First-principles data

melt-quenched amorphous InGaZnO4 (quench rate 270 K/ps), O atom (bonded to 2 In and 1 Zn; 2.77 Å from the defect) at an O vacancy holding one H (charge +1; as H on metal; the missing O was bonded to 2 In and 1 Ga; nearest metals Ga at 1.9 Å, In at 2.3 Å, In at 2.6 Å, Zn at 2.8 Å and In at 3.1 Å) | DFT (r2SCAN) (remark: such values missed their lab check; a learned potential made the glass) | nuclear quadrupole coupling constant C_Q of ¹⁷O 5.68 MHz | asymmetry parameter η of the electric field gradient tensor 0.49